Simulation summary

## pyr-iron(III) fluoride
r2SCAN+U results
smallest cell that fits Ni(111) within 2%: 47 Å²